Computed values

With DFT-HSE06, we obtain for As on N's site in beta-Si3N4 (P63/m) (on the N site with 3 Si neighbours at a mean 1.74 Å, net spin 1 μB at charge -1 and 0 μB at charge -2, in a metastable form at charge -2) (remark: one charge is never the lowest (negative U); such energies were too low in their lab check) a vertical excitation energy from the defect level to the CBM, initial charge state -2 of 2.58 eV and an Eem^vert (h⁺ capture, initial q = -2) of 3.19 eV.

With DFT-HSE06, we obtain for an O-site vacancy in monoclinic HfO2 (P21/c) (O site with Hf coordination number 4 and average bond distance 2.20 Å, supercell moment 0 μB for charge 0, 1 μB for charge -1) (remark: such energies were too low in their lab check) a vertical excitation energy from the defect level to the CBM, initial charge state -1 of 1.18 eV.

Calculations on Mg on Hf's site in HfZrO4 (Pc) (net spin 1 μB at charge +1 and 0 μB at charge 0, in a metastable form at charge 0) with HISS (remark: the same atoms are lower as another defect; the host also self-traps holes; such values missed their lab check) yield an E_opt (vertical), hole photoionization to the valence band from charge +1 of 3.02 eV.

Calculations on a B interstitial defect in 4H-SiC (N↑ − N↓ equivalent to 1 μB at q = 0 and 0 μB at q = -1) with DFT-r2SCAN (remark: one charge is never the lowest (negative U); such energies were too low in their lab check) yield a vertical excitation energy from the defect level to the CBM, initial charge state -1 of 1.35 eV and an Eem^vert (h⁺ capture, initial q = -1) of 1.25 eV.

With HISS, we obtain for a N-for-O substitution in monoclinic InGaZnO4 (P2/m) (ordered cation arrangement, at the O site with 2 Ga and 2 Zn nearest neighbours, mean distance 1.99 Å, net magnetization 1 μB in charge state +2 and 2 μB in charge state +1, metastable structure in charge state +1) (remark: one charge is never the lowest (negative U); such values missed their lab check) a vertical excitation energy from the defect level to the CBM, initial charge state +1 of 1.45 eV and an Eem^vert (h⁺ capture, initial q = +1) of 2.59 eV.

Calculations on a Ru-for-Zr substitution in monoclinic ZrO2 (P21/c) (N↑ − N↓ equivalent to 0 μB at q = -2 and 1 μB at q = -3) with DD-r²SCAN (remark: a lower electronic state was found; one charge is never the lowest (negative U); such values missed their lab check) yield a vertical excitation energy from the defect level to the CBM, initial charge state -3 of 3.09 eV.

Calculations on a Mg-for-Ga substitution in monoclinic Ga2O3 (6-fold O-coordinated Ga site, mean distance 2.00 Å, total magnetic moment 2 μB for q = +1 and 1 μB for q = 0, metastable configuration for q = 0) with DD-r²SCAN (remark: the host also self-traps holes; such values missed their lab check) yield an E_opt (vertical), hole photoionization to the valence band from charge +1 of 2.43 eV.

Calculations on a Li interstitial defect complexed with a monovacancy in Si-I (N↑ − N↓ equivalent to 2 μB at q = -1 and 1 μB at q = -2) with DFT-HSE06 (remark: the spin is unsure; such energies were too low in their lab check) yield a vertical excitation energy from the defect level to the CBM, initial charge state -2 of 0.32 eV and an Eem^vert (h⁺ capture, initial q = -2) of 0.82 eV.